With DFT (PBE), we obtain for ordered Ta0.25Nb0.75As0.75P0.25 (P1) a calculated density of 8.607 g/cm3, a mean nearest-neighbor separation of 2.587 angstrom, an a of 4.865 angstrom, a length of lattice vector b of 4.865 angstrom, a c lattice constant of 6.318 angstrom and an average bond length from Nb to its 6 closest atoms of 2.612 angstrom.

Calculations on beta-quartz GeO2 with r2SCAN meta-GGA yield a calculated density of 3.527 g/cm3, a mean nearest-neighbor separation of 1.731 angstrom, an a of 5.374 angstrom, a c lattice constant of 5.910 angstrom and an average bond length from Ge to its 4 closest atoms of 1.731 angstrom. Experiment gives GeO2 (rutile, P42/mnm) a density of 6.2777 g/cm³ (298 K, X-ray density).

Calculations on ordered Mg0.25Zn0.75O (Pm-3m) with DFT (PBE) yield a calculated density of 5.866 g/cm3, a mean nearest-neighbor separation of 2.159 angstrom, an a of 4.318 angstrom, an average bond length from Zn to its 6 closest atoms of 2.159 angstrom and an average bond length from Mg to its 6 closest atoms of 2.159 angstrom.

With r2SCAN meta-GGA, we obtain for ordered Si0.5Ge0.5 (Iba2) a calculated density of 4.274 g/cm3, a mean nearest-neighbor separation of 2.368 angstrom, an a of 6.786 angstrom, a length of lattice vector b of 6.793 angstrom, a c lattice constant of 6.790 angstrom and an average bond length from Si to its 4 closest atoms of 2.412 angstrom.

With DFT (PBEsol), we obtain for MgZnGe2O6 (Cm) a calculated density of 4.963 g/cm3, a mean nearest-neighbor separation of 1.819 angstrom, an a of 12.77 angstrom, a length of lattice vector b of 3.045 angstrom, a c lattice constant of 5.819 angstrom and a β angle of the conventional unit cell of 101.9 degrees.

With rev-vdW-DF2, we obtain for MoO2Cl2 (Pmc21) a calculated density of 2.760 g/cm3, a mean nearest-neighbor separation of 1.964 angstrom, an a of 7.902 angstrom, a length of lattice vector b of 3.922 angstrom, a c lattice constant of 7.720 angstrom and an average bond length from Mo to its 2 closest atoms of 1.741 angstrom. When MoO2Cl2 (phase not stated) is measured, the density is 3.31 g/cm³ (290 K).

Calculations on Ca2SnHfO6 (P4mm) with DFT (PBEsol) yield a calculated density of 5.824 g/cm3, a mean nearest-neighbor separation of 2.096 angstrom, an a of 5.697 angstrom, a c lattice constant of 4.158 angstrom and an average bond length from Ca to its 8 closest atoms of 2.674 angstrom.

With r2SCAN meta-GGA, we obtain for ordered CdAl0.5Ga1.5S4 (C2) a calculated density of 3.738 g/cm3, a mean nearest-neighbor separation of 2.312 angstrom, an a of 7.917 angstrom, a length of lattice vector b of 10.17 angstrom, a c lattice constant of 7.917 angstrom and a β angle of the conventional unit cell of 90.01 degrees.

Calculations on Cs3K3ZnSe4 (P63mc) with DFT (PBE) yield a calculated density of 3.587 g/cm3, a mean nearest-neighbor separation of 3.033 angstrom, an a of 10.96 angstrom, a c lattice constant of 7.989 angstrom, an average bond length from K to its 9 closest atoms of 3.710 angstrom and an average bond length from Cs to its 9 closest atoms of 3.820 angstrom.

Calculations on Al6P3SbAs2 (C2) with DFT (PBE) yield a calculated density of 3.151 g/cm3, a mean nearest-neighbor separation of 2.438 angstrom, an a of 12.74 angstrom, a length of lattice vector b of 5.691 angstrom, a c lattice constant of 8.066 angstrom and a β angle of the conventional unit cell of 108.5 degrees.

Calculations on MoW5C3Si3 (P31m) with DFT (PBEsol) yield a calculated density of 12.66 g/cm3, a mean nearest-neighbor separation of 2.282 angstrom, an a of 5.139 angstrom, a c lattice constant of 6.508 angstrom, an average bond length from Mo to its 3 closest atoms of 2.220 angstrom and an average bond length from W to its 3 closest atoms of 2.204 angstrom.

Calculations on rock-salt InN (Fm-3m) with DFT (PBE) yield a calculated density of 8.199 g/cm3, a mean nearest-neighbor separation of 2.354 angstrom and an average bond length from In to its 6 closest atoms of 2.354 angstrom. As measured, InN (wurtzite, P63mc) has a density of 6.88 g/cm³ (300 K).